Computed values

crystal, space group, system, method, result
Mg3CdTi4N8, P1, -, DFT-r2SCAN, a 5.208 Å; b-axis length 5.787 Å; cell length c 6.779 Å; calculated density 3.973 g/cc; mean nearest-neighbour distance 1.971 Å
MnB2GeO6, #148, FM state, DFT-PBEsol, K0 163 GPa